hybrid DFT (HSE06) predicts that neutral V_Ti (site 1 of 2) in tetragonal CrTi2Zr2N5 (I4mm, tetragonal) (50 atoms per supercell) (remark: not the ground state) has a largest local magnetic moment (spin contribution) of 2.914 μB.
DD-r2SCANH gives orthorhombic Al2SSe2 (Imm2, orthorhombic) a calculated electronic band gap of 3.89 eV.
r2SCAN+rVV10 predicts that Ru_Cu in stannite-type SnHgCu2Se4 (sublattice concentration 1/8) (remark: doubtful: it includes the strain energy of another functional's geometry) has a substitutional energy of 2.27 eV.
DFT-PBEsol gives the (101) tetragonal AlAu8 surface (I4/mmm, tetragonal) (7.2 Å slab) a density of electronic states g(E) within roughly 0.2 eV on either side of the Fermi level of 0.383 states/eV per atom.
PBEsol+DMFT gives neutral V_Ti in cubic Al16Ru7Ti6 (Fm-3m, cubic) (29 atoms per supercell) a maximum long-time d-shell magnetic moment in the paramagnetic phase of 0.220 μB and a largest equal-time local magnetic moment of any d shell of 1.647 μB.
DFT (r2SCAN) gives tetragonal ZnRh5W4 (P4/mmm, tetragonal) an enthalpy of formation of -0.23 eV atom⁻¹.
DFT-PBEsol gives Al_Si in orthorhombic NiSi (Pmmn, orthorhombic) (x_Al = 6.25%) a density of electronic states g(E) within roughly 0.4 eV on either side of the Fermi level of 0.255 states/eV per atom.
DFT (r2SCAN) gives a neutral Hf vacancy (site 3 of 3) in Hf3Zr2VN6 (P4mm) (48-atom cell) (remark: not the ground state; doubtful) a density of electronic states g(E) within roughly 0.4 eV on either side of the Fermi level of 0.311 states/eV per atom, a spin polarisation of the electronic states near the Fermi level of 26.60 %, a cell spin magnetic moment of 8.759 μB and a largest local magnetic moment (spin contribution) of 1.902 μB.